Simulation summary

[r2SCAN+D3(BJ)-ATM] tetragonal Ag₅Al (P4/mmm, no. 123), neutral Al-site vacancy, 24-atom simulation cell, Ag-rich chemical potentials (remark: doubtful): ΔE_f = 0.72 eV